Simulation summary

Formula	Case	Theory	Remark	log10 of the equilibrium fractional coverage of the molecular (non-dissociated) precursor state at 250 °C, ignoring its reactions
amorphous SiO2 with 4.1 OH per nm²	trimethylindium adsorbed on a full inhibitor layer of (dimethylamino)trimethylsilane (bound by SiMe3(NMe2) + H* → SiC3H9* + C2H7N; 2.8 per nm²), less one molecule per cell,, 1.45 nm² cell, gas at 10 Pa	transition-state theory on optB88-vdW//r2SCAN+rVV10	not checked against measurements; one patch of a glass that a learned potential made; the slab has a lower form; with estimated vibrations	-7.8
pristine W(110)	Mo(C6H6)2 adsorbed on a full inhibitor layer of acetylacetone (enol) (bound by Hacac → C5H7O2* + ½ H2; 2.7 per nm²), 1.48 nm² periodic slab, gas held at 10 Pa	transition-state theory on r2SCAN+rVV10	not checked against measurements; a structure isn't fully relaxed; with estimated vibrations	-7.0
pristine (100) surface of TiN	tricarbonyl(1,3-cyclohexadiene)ruthenium adsorbed on a full inhibitor layer of bis(dimethylamino)dimethylsilane (bound by SiMe2(NMe2)2 → SiC4H12N* + C2H6N*; 1.1 per nm²), 1.78 nm² periodic slab, gas held at 10 Pa	transition-state theory on rev-vdW-DF2//r2SCAN+rVV10	not checked against measurements; with estimated vibrations	-11.4
amorphous Si3N4 with 4.3 NH2 and 4.3 NH per nm²	(1-ethyl-1,4-cyclohexadiene)(ethylbenzene)ruthenium adsorbed on a full inhibitor layer of acetic acid (bound by AcOH + NH2* → C2H3O2* + NH3; 4.3 per nm²), 1.16 nm² cell, gas at 10 Pa	transition-state theory on optB88-vdW//r2SCAN+rVV10	not checked against measurements; crowded by its periodic images; one patch of a glass that a learned potential made; the slab has a lower form; with estimated vibrations	-4.0
amorphous Al2O3 with 7.2 OH per nm²	CF3COOH adsorbed, 1.11 nm² cell, gas at 10 Pa	transition-state theory on optB88-vdW//r2SCAN+rVV10	not checked against measurements; one patch of a glass that a learned potential made; the slab has a lower form	-0.9
pristine Mo(110)	tricarbonyl(trimethylenemethane)ruthenium adsorbed on a full inhibitor layer of ethanol (bound by EtOH → C2H5O* + ½ H2; 5.9 per nm²), 1.54 nm² periodic slab, gas held at 10 Pa	transition-state theory on r2SCAN+rVV10	not checked against measurements; it binds more strongly between the inhibitors; with estimated vibrations	-9.8
0.25 ML O(hcp)/Ru(0001) in the (2×2) phase	H2 adsorbed, 1.01 nm² periodic slab, gas held at 10 Pa	transition-state theory on optB88-vdW//r2SCAN+rVV10	not checked against measurements	-5.8
a-HfO2 with an OH site density of 6.7 sites/nm²	(cyclopentadienyl)tris(dimethylamido)hafnium adsorbed on a full inhibitor layer of hexanethiol (bound by HexSH + OH* → C6H13S* + H2O; 4.2 per nm²), less one molecule per cell,, 1.19 nm² periodic slab, gas held at 10 Pa	transition-state theory on HSE06-D3(BJ)//r2SCAN+rVV10	not checked against measurements; one patch of a glass that a learned potential made; the reference layer relaxed to a lower form; with estimated vibrations	-7.1
hydroxylated monoclinic ZrO2(-111) with 4.5 bridging OH nm⁻²	tetrakis(dimethylamido)hafnium adsorbed on a full inhibitor layer of (dimethylamino)trimethylsilane (bound by SiMe3(NMe2) + H* → SiC3H9* + C2H7N; 3.0 per nm²), less one molecule per cell,, 1.33 nm² periodic slab, gas held at 10 Pa	transition-state theory on optB88-vdW//r2SCAN+rVV10	not checked against measurements; with estimated vibrations	-10.4